Calculations on a lattice N atom given an initial recoil energy in Si₃N₄ (β-phase Si₃N₄, primary knock-on atom off the C_3 axes, 3-fold coordinated by Si, 182-atom simulation cell at 0 K, launched roughly 3° off the direction that compresses one of its bonds, 3° from head-on with a bonded neighbour, 90° to the c-axis, aimed to miss the Si atom 1.7 Å ahead by 0.1 Å) with r2SCAN molecular dynamics yield a max. PKA displacement (E_PKA = 35.7 eV) of 1.48 Å, a max. PKA displacement (E_PKA = 42.8 eV) of 1.65 Å, a max. PKA displacement (E_PKA = 46.9 eV) of 1.74 Å and a max. PKA displacement (E_PKA = 51.4 eV) of 1.82 Å.
Calculations on a lattice Mg atom given an initial recoil energy in cubic MgO [Fm3̄m] (T = 0 K, 184 atoms, CN = 6 (O), initial velocity along [-0.1 0.11 -1], 8° off the PKA→bonded neighbor vector, impact parameter b = 0.3 Å to O 2.1 Å ahead) with r2SCAN molecular dynamics yield a max. PKA displacement (E_PKA = 11.9 eV) of 0.95 Å, a max. PKA displacement (E_PKA = 17.2 eV) of 1.08 Å, a max. PKA displacement (E_PKA = 24.8 eV) of 1.23 Å, a max. PKA displacement (E_PKA = 35.7 eV) of 1.44 Å, a max. PKA displacement (E_PKA = 42.8 eV) of 1.59 Å and a max. PKA displacement (E_PKA = 51.4 eV) of 1.78 Å.
Calculations on a lattice Al atom given an initial recoil energy in Al₂O₃ (α-Al2O3 structure type, 6 coordinating O atoms, supercell of 190 atoms at 0 K, momentum imparted along [1 -0.1 -0.9 0.02], 42° from the vector to a coordinating atom, Al atom 2.8 Å ahead lying 0.5 Å off the recoil line) with r2SCAN molecular dynamics yield a max. PKA displacement (E_PKA = 11.9 eV) of 1.01 Å, a max. PKA displacement (E_PKA = 17.2 eV) of 1.30 Å, a max. PKA displacement (E_PKA = 20.6 eV) of 1.39 Å, a max. PKA displacement (E_PKA = 24.8 eV) of 1.51 Å, a max. PKA displacement (E_PKA = 29.7 eV) of 1.64 Å and a max. PKA displacement (E_PKA = 35.7 eV) of 1.77 Å.
Calculations on a recoiling Si atom in SiGe [F-43m] (bonded to 4 Ge, 144-atom cell at 0 K, kicked along [0.34 0.92 -1], 49° from pointing at a bonded neighbour, on a line that passes 1.0 Å from the Si atom 3.8 Å ahead) with r2SCAN molecular dynamics yield a max. PKA displacement (E_PKA = 6.91 eV) of 2.46 Å, a max. PKA displacement (E_PKA = 8.29 eV) of 2.86 Å, a max. PKA displacement (E_PKA = 9.95 eV) of 3.44 Å, a max. PKA displacement (E_PKA = 10.9 eV) of 4.99 Å and a max. PKA displacement (E_PKA = 11.9 eV) of 5.09 Å.
With r2SCAN molecular dynamics, we obtain for a lattice Si atom given an initial recoil energy in cubic Si [Fd3̄m] (T = 0 K, 144 atoms, CN = 4 (Si), initial velocity along [0.72 1 0.27], 24° off the PKA→bonded neighbor vector, impact parameter b = 1.0 Å to Si 2.1 Å ahead) a max. PKA displacement (E_PKA = 6.91 eV) of 1.06 Å, a max. PKA displacement (E_PKA = 8.29 eV) of 1.29 Å, a max. PKA displacement (E_PKA = 9.95 eV) of 1.73 Å, a max. PKA displacement (E_PKA = 11.9 eV) of 2.19 Å, a max. PKA displacement (E_PKA = 14.3 eV) of 2.52 Å and a max. PKA displacement (E_PKA = 17.2 eV) of 2.73 Å.
Calculations on a lattice C atom given an initial recoil energy in cubic SiC [F4̄3m] ([0.75 0.4 1] knock-on in a 184-atom cell at 0 K, 4-fold coordinated by Si, launched 54° from the vector to a bonded neighbour, initial line of flight passing 1.0 Å from the C atom 2.9 Å ahead) with r2SCAN molecular dynamics yield a max. PKA displacement (E_PKA = 29.7 eV) of 5.98 Å.
Calculations on a recoiling C atom in C [Fd-3m] (bonded to 4 C, 184-atom cell at 0 K, kicked along [0.69 1 -0.38], 54° from pointing at a bonded neighbour, on a line that passes 0.8 Å from the C atom 4.3 Å ahead) with r2SCAN molecular dynamics yield a max. PKA displacement (E_PKA = 42.8 eV) of 3.38 Å, a max. PKA displacement (E_PKA = 46.9 eV) of 4.03 Å and a max. PKA displacement (E_PKA = 51.4 eV) of 4.28 Å.
Calculations on a lattice N atom given an initial recoil energy in hexagonal AlN [P6₃mc] (wurtzite phase, primary knock-on atom with 4 Al nearest neighbors, 192-atom simulation cell, T = 0 K, initial velocity along [0.19 0.81 -1 0.17], 14° from the vector to a nearest neighbor, aimed 0.4 Å wide of the Al atom 1.8 Å ahead) with r2SCAN molecular dynamics yield a max. PKA displacement (E_PKA = 11.9 eV) of 0.78 Å, a max. PKA displacement (E_PKA = 14.3 eV) of 0.83 Å, a max. PKA displacement (E_PKA = 17.2 eV) of 0.84 Å, a max. PKA displacement (E_PKA = 20.6 eV) of 1.00 Å, a max. PKA displacement (E_PKA = 24.8 eV) of 1.26 Å and a max. PKA displacement (E_PKA = 29.7 eV) of 1.62 Å.
With r2SCAN molecular dynamics, we obtain for a lattice O atom given an initial recoil energy in SiO₂ (α-quartz type, PKA coordinated by 2 Si, 180-atom supercell, 0 K, recoil direction [0.45 0.55 -1 -0.62], 48° from the direction to a bonded neighbor, impact parameter 0.6 Å with the O atom 4.5 Å ahead) a max. PKA displacement (E_PKA = 11.9 eV) of 1.86 Å, a max. PKA displacement (E_PKA = 14.3 eV) of 2.08 Å, a max. PKA displacement (E_PKA = 17.2 eV) of 2.43 Å, a max. PKA displacement (E_PKA = 20.6 eV) of 3.53 Å, a max. PKA displacement (E_PKA = 22.6 eV) of 5.10 Å and a max. PKA displacement (E_PKA = 24.8 eV) of 5.01 Å.
With r2SCAN molecular dynamics, we obtain for a lattice Ge atom given an initial recoil energy in cubic Ge [Fd3̄m] (4-fold coordinated by Ge, 144 atoms in the cell, 0 K, knock-on direction ≈3° from [111] and 3° from an outward bond vector, Ge atom 2.5 Å ahead and 0.1 Å off that line) a max. PKA displacement (E_PKA = 6.91 eV) of 0.79 Å, a max. PKA displacement (E_PKA = 8.29 eV) of 0.84 Å, a max. PKA displacement (E_PKA = 9.95 eV) of 1.38 Å, a max. PKA displacement (E_PKA = 10.9 eV) of 1.36 Å and a max. PKA displacement (E_PKA = 11.9 eV) of 0.94 Å.
With r2SCAN molecular dynamics, we obtain for a lattice O atom given an initial recoil energy in HfO₂ (monoclinic baddeleyite structure, axes a < b < c, β = 99°, bonded to 3 Hf, 192-atom cell at 0 K, kicked about 3° off the line of one of its bonds, towards that neighbour, 3° from pointing at a bonded neighbour, 68° from the c axis, on a line that passes 0.1 Å from the Hf atom 2.0 Å ahead) a max. PKA displacement (E_PKA = 11.9 eV) of 0.82 Å, a max. PKA displacement (E_PKA = 20.6 eV) of 1.16 Å and a max. PKA displacement (E_PKA = 29.7 eV) of 1.65 Å.